DFT results

rev-vdW-DF2 run on substitutional Te on the Se site in freestanding 2H-MoSe2 monolayer (remark: a lower bound, as the guest's own compounds aren't counted; not checked against measurements) finished: formation energy of the neutral defect (Mo-rich, Te from solid Te) = -0.22 eV, formation energy of the neutral defect (Se-rich, Te from solid Te) = 0.70 eV
rev-vdW-DF2 run on Ge on Te's site in free-standing monolayer 2H-MoTe2 (remark: a lower bound, as the guest's own compounds aren't counted; not checked against measurements) finished: energy of formation when neutral, molybdenum-rich, taking germanium from its diamond-structure crystal = 1.21 eV, energy of formation when neutral, tellurium-rich, taking germanium from its diamond-structure crystal = 1.47 eV
r2SCAN+rVV10 run on single Ti atom adsorbed on a free-standing 2H-WS2 monolayer at +4% biaxial strain (remark: not checked against measurements) finished: neutral formation energy referenced to hcp Ti = 1.98 eV
rev-vdW-DF2 run on freestanding monolayer h-BN with I substituted at the N site (remark: not checked against measurements) finished: formation energy when neutral (from solid I and N2 gas) = 5.88 eV
r2SCAN+rVV10 run on Ta on Mo's site in free-standing monolayer MoS2 (2H) under 2% biaxial tension (remark: a lower bound, as the guest's own compounds aren't counted; not checked against measurements) finished: ΔEf, neutral charge state, Mo-rich, Ta supplied by bcc Ta = -0.68 eV, ΔEf, neutral charge state, S-rich, Ta supplied by bcc Ta = -3.42 eV
rev-vdW-DF2 run on vanadium on W's site beside O on Se's site in free-standing monolayer 2H-WSe2 (remark: a lower bound, as the guest's own compounds aren't counted; not checked against measurements) finished: E_f(X⁰) under W-rich conditions (μ_V from bulk bcc V, μ_O from gas-phase O2) = -2.87 eV, E_f(X⁰) under Se-rich conditions (μ_V from bulk bcc V, μ_O from gas-phase O2) = -3.61 eV
rev-vdW-DF2 run on adsorbed Pt atom (Pt_ad) on free-standing monolayer 1T-HfS2 (remark: not checked against measurements) finished: neutral-state formation energy with face-centred cubic platinum as the reference phase = 1.28 eV